Computed values

zincite (zinc monoxide), Cu_Zn, charge +1, spin 1, about C1 symmetry, nucleus: Zn with 4 O at 1.95 to 2.05 Å, 3.22 Å from the atom with the most spin by PBEsol on HSE06 geometries (remark: the isotropic part lacks core polarization) → ⁶⁷Zn Fermi contact parameter a -2.95 MHz, b(⁶⁷Zn) (hyperfine convention A∥ = a + 2b) 0.64 MHz